Calculated properties

According to HSE06 (partly with r2SCAN force constants) + T-matrix, Ag_C in 4H-SiC (4H polytype, +3 charge state at the carbon h site) (remark: not checked against measurements; the defect's scattering is probably a little low; a weak resonance can come from the cell's size; from a small supercell, whose images affect the defect strongly) has a phonon-scattering resonance frequency f_res of 1.5 THz.